CoMgO2 (100) surface (space group Pmn21), d_slab = 8.2 Å / PBE (remark: not the ground state) / average nearest-neighbour interatomic distance 1.913 angstrom / film thickness t from the outermost nuclear positions 6.512 angstrom / shortest interatomic distance 1.849 angstrom
AgCuTi2 (110) surface (space group P4mm), d_slab = 6.7 Å / PBEsol / average nearest-neighbour interatomic distance 2.606 angstrom / film thickness t from the outermost nuclear positions 4.545 angstrom / shortest interatomic distance 2.487 angstrom
Ti2PtPdSi2 (space group Pmn21), (100) surface, 5.7 Å film / r2SCAN / average nearest-neighbour interatomic distance 2.453 angstrom / film thickness t from the outermost nuclear positions 4.014 angstrom / shortest interatomic distance 2.303 angstrom
geikielite (magnesium metatitanate), (0001) surface, d_slab = 18.7 Å / PBE / average nearest-neighbour interatomic distance 1.886 angstrom / film thickness t from the outermost nuclear positions 17.33 angstrom / shortest interatomic distance 1.754 angstrom
Si6Ti2W (100) surface (space group C2/m), d_slab = 8.1 Å / PBEsol / average nearest-neighbour interatomic distance 2.493 angstrom / film thickness t from the outermost nuclear positions 6.321 angstrom / shortest interatomic distance 2.424 angstrom
Ag2BrI (100) surface (space group C2/m), d_slab = 12.8 Å / PBE (remark: doubtful: the cells may differ in a second way, such as a distortion that only some of them made, so their differences needn't come from the stated change) / average nearest-neighbour interatomic distance 2.743 angstrom / film thickness t from the outermost nuclear positions 12.00 angstrom / shortest interatomic distance 2.596 angstrom
Ta2O5 (space group Pmmn), (010) surface, 13.0 Å film / r2SCAN / average nearest-neighbour interatomic distance 1.921 angstrom / film thickness t from the outermost nuclear positions 11.02 angstrom / shortest interatomic distance 1.881 angstrom
ClFNa2 (110) surface (space group P4/mmm), d_slab = 8.0 Å / PBE / average nearest-neighbour interatomic distance 2.474 angstrom / film thickness t from the outermost nuclear positions 5.859 angstrom / shortest interatomic distance 2.269 angstrom
PtGa, (001) film, about 8 Å thick, with In for the outermost Pt / PBE / average nearest-neighbour interatomic distance 2.618 angstrom / distance between the outermost atomic planes 7.500 angstrom / distance from a substituent to the closest unsubstituted atom of the slab 2.837 angstrom
Li3Sb (space group Fm-3m), (110) surface, 13.9 Å film / PBE / average nearest-neighbour interatomic distance 2.746 angstrom / film thickness t from the outermost nuclear positions 11.85 angstrom / shortest interatomic distance 2.680 angstrom
CeGeNi2Si (100) surface (space group I4mm), d_slab = 6.1 Å / PBE / average nearest-neighbour interatomic distance 2.420 angstrom / film thickness t from the outermost nuclear positions 4.403 angstrom / shortest interatomic distance 2.204 angstrom
FeCoB2 (space group Pmc21), (010) surface, 11.7 Å film / PBEsol / average nearest-neighbour interatomic distance 1.926 angstrom / film thickness t from the outermost nuclear positions 10.64 angstrom / shortest interatomic distance 1.714 angstrom
ZrSi2 (space group Fddd), (110) surface, 6.6 Å film / PBE / average nearest-neighbour interatomic distance 2.504 angstrom / film thickness t from the outermost nuclear positions 5.680 angstrom / shortest interatomic distance 2.402 angstrom
CaBe2Ge2-type Ir2LaSi2 (100) surface, d_slab = 4.2 Å / PBEsol / average nearest-neighbour interatomic distance 2.473 angstrom / film thickness t from the outermost nuclear positions 2.259 angstrom / shortest interatomic distance 2.341 angstrom
monoclinic cobalt diantimonide (001) surface, d_slab = 5.8 Å / PBE / average nearest-neighbour interatomic distance 2.463 angstrom / film thickness t from the outermost nuclear positions 3.502 angstrom / shortest interatomic distance 2.436 angstrom
GeMo (001) surface (space group P213), d_slab = 9.9 Å / PBEsol / average nearest-neighbour interatomic distance 2.517 angstrom / film thickness t from the outermost nuclear positions 8.538 angstrom / shortest interatomic distance 2.489 angstrom
L21 Co2MnSi (110) surface, d_slab = 7.8 Å / LDA / average nearest-neighbour interatomic distance 2.323 angstrom / film thickness t from the outermost nuclear positions 6.017 angstrom / shortest interatomic distance 2.259 angstrom
AgCa (100) surface (space group Cmcm), d_slab = 6.2 Å / PBE / average nearest-neighbour interatomic distance 3.011 angstrom / film thickness t from the outermost nuclear positions 4.112 angstrom / shortest interatomic distance 2.871 angstrom
α-germanium monoselenide, 2D slab, layer count 2 / rev-vdW-DF2 / average nearest-neighbour interatomic distance 2.559 angstrom / distance between the outermost atomic planes 8.145 angstrom / average layer-to-layer distance 5.548 angstrom
corundum-type titanium sesquioxide (10-11) surface, d_slab = 6.3 Å / PBEsol / average nearest-neighbour interatomic distance 1.892 angstrom / film thickness t from the outermost nuclear positions 5.732 angstrom / shortest interatomic distance 1.828 angstrom
CoFe (11-20) surface (space group P-6m2), d_slab = 8.7 Å / PBE / average nearest-neighbour interatomic distance 2.423 angstrom / film thickness t from the outermost nuclear positions 7.751 angstrom / shortest interatomic distance 2.356 angstrom
rock-salt yttrium mononitride (001) surface (space group Fm-3m), d_slab = 14.6 Å / r2SCAN / average nearest-neighbour interatomic distance 2.384 angstrom / film thickness t from the outermost nuclear positions 12.13 angstrom / shortest interatomic distance 2.345 angstrom
NiPtSi2 (010) surface (space group Pmc21), d_slab = 22.9 Å / LDA / average nearest-neighbour interatomic distance 2.296 angstrom / film thickness t from the outermost nuclear positions 21.62 angstrom / shortest interatomic distance 2.239 angstrom
antimony tribromide (space group R-3), 2D slab, layer count 2 / r2SCAN+D3(BJ) / average nearest-neighbour interatomic distance 2.605 angstrom / distance between the outermost atomic planes 9.703 angstrom / average layer-to-layer distance 6.430 angstrom